Calculated properties

- MnPd14Ag (space group P4/mmm), neutral antisite Ag on the Pd sublattice (site 2 of 5), 32-atom host supercell, chemical potentials taken from the elemental phases: r²SCAN+rVV10 (remark: doubtful: it includes the strain energy of another functional's geometry) formation enthalpy -0.2 eV
- CaPdCd (space group Pnma), neutral Ca vacancy, 24-atom cell, from the pure elements: r²SCAN+D3(BJ) formation enthalpy 2.9 eV
- HfTa2SnSe8 (space group P2/m), neutral Ta interstitial, 36-atom cell, from the pure elements: optB88-vdW (remark: doubtful: it includes the strain energy of another functional's geometry) formation enthalpy 0.1 eV
- Rb2LiLuCl6 (space group Fm-3m), neutral Cl vacancy, 40-atom host supercell, chemical potentials taken from the elemental phases: PBEsol+D3 (remark: doubtful: it includes the strain energy of another functional's geometry) formation enthalpy 5.1 eV
- ordered In0.2Al0.8N (space group Imm2), neutral Al vacancy (site 1 of 2), 50-atom host supercell, chemical potentials taken from the elemental phases: hybrid DFT (HSE06) (remark: doubtful: it includes the strain energy of another functional's geometry) formation enthalpy 9.8 eV
- NbSnPt2S8 (space group C2/m), neutral S vacancy (site 3 of 4), 24-atom host supercell, chemical potentials taken from the elemental phases: PET-OMAD-S (machine-learned potential) (remark: doubtful: it includes the strain energy of another functional's geometry) formation enthalpy 2.1 eV
- MgMoO4 (space group Cmcm), neutral Cu interstitial, 36-atom cell, from the pure elements: DFT-PBEsol formation enthalpy 2.3 eV
- La3Rh2In3 (space group P31m), neutral interstitial In, 24-atom host supercell, chemical potentials taken from the elemental phases: r²SCAN+D3(BJ) formation enthalpy -0.6 eV